| Crystal | Case | Functional | Remark | log10 of the pre-exponential factor for the reaction from the adsorbed state in s⁻¹ at 250 °C | log10 of the rate constant from the adsorbed state in s⁻¹ at 250 °C |
|---|---|---|---|---|---|
| bare (0001) face of ruthenium | reaction Ta(NMe2)5 → Ta(NMe2)4* + NMe2* (Ta(NMe2)5 = pentakis(dimethylamido)tantalum) at a full inhibitor layer of (dimethylamino)trimethylsilane (bound by SiMe3(NMe2) → SiC5H14N* + ½ H2; 1.9 per nm²), less one molecule per cell,, 1.57 nm² cell, gas at 10 Pa | transition-state theory on r2SCAN+rVV10 | not checked against measurements; an unconfirmed saddle; with estimated vibrations | 9.0 | 3.9 |
| bare TiN(100) | reaction ZrCl4 → ZrCl3* + Cl* at a full inhibitor layer of butanethiol (bound by BuSH → C4H9S* + ½ H2; 5.6 per nm²), less one molecule per cell,, 1.78 nm² cell, gas at 10 Pa | transition-state theory on r2SCAN+rVV10 | not checked against measurements; an unconfirmed saddle; its electronic state is in doubt; the inhibitors move aside, over an unknown barrier; the reference layer relaxed to a lower form; with estimated vibrations | 11.2 | 0.7 |
| a-Si3N4 surface bearing 4.3 NH2 groups and 4.3 NH groups per nm² | reaction [C2H3O2]* + RuCpEt(CO)2 → [C2H3O2]Ru(C5H5)Et(CO)* + CO (RuCpEt(CO)2 = dicarbonyl(cyclopentadienyl)(ethyl)ruthenium) at a full inhibitor layer of acetic acid (bound by AcOH + NH2* → C2H3O2* + NH3; 4.3 per nm²), 1.16 nm² cell, gas at 10 Pa | transition-state theory on r2SCAN+rVV10 | not checked against measurements; from a constrained structure, not a true saddle; its edge-sharing tetrahedra may be unusually reactive; one patch of a glass that a learned potential made; the slab has a lower form; with estimated vibrations | 10.3 | -11.5 |
| amorphous SiO2 with 4.1 OH/nm² | reaction O-[C3H9Si]* + Mo(NMe2)4 → O-Mo(NMe2)3* + [C3H9Si]NMe2 (Mo(NMe2)4 = tetrakis(dimethylamido)molybdenum) at a full inhibitor layer of (dimethylamino)trimethylsilane (bound by SiMe3(NMe2) + H* → SiC3H9* + C2H7N; 2.8 per nm²), 1.45 nm² cell, gas at 10 Pa | transition-state theory on r2SCAN+rVV10 | not checked against measurements; one patch of a glass that a learned potential made; the slab has a lower form; with estimated vibrations | 9.9 | -16.9 |
| bare (110) face of tungsten | reaction [C4H11OSi]* + Hf(NMe2)4 → NMe2* + [C4H11OSi]Hf(NMe2)3* (Hf(NMe2)4 = tetrakis(dimethylamido)hafnium) at a full inhibitor layer of methoxytrimethylsilane (bound by SiMe3(OMe) → SiC4H11O* + ½ H2; 2.7 per nm²), 1.48 nm² cell, gas at 10 Pa | transition-state theory on r2SCAN+rVV10 | not checked against measurements; an unconfirmed saddle; with estimated vibrations | 8.5 | -7.2 |
| bare Mo(110) | reaction Ru(tmm)(CO)3 → Ru(tmm)(CO)2* + CO* (Ru(tmm)(CO)3 = tricarbonyl(trimethylenemethane)ruthenium) at a full inhibitor layer of pyridine (bound by pyridine → C5H4N* + ½ H2; 4.6 per nm²), 1.54 nm² cell, gas at 10 Pa | transition-state theory on r2SCAN+rVV10 | not checked against measurements; from a constrained structure, not a true saddle; with estimated vibrations | 10.8 | -17.7 |